Calculated properties

| crystal | space group | functional | mean surface energy of the equilibrium shape [J/m²] | share of the equilibrium shape on its main form of face [%] | flatness of the equilibrium shape | elongation of the equilibrium shape | sphericity of the equilibrium shape | formation energy of a 5 nm particle [eV per atom] |
|---|---|---|---|---|---|---|---|---|
| Fe8BeBAs4 | I422 | r2SCAN | 0.78 | 78 | 1 | 2.02 | 0.79 | -0.009 |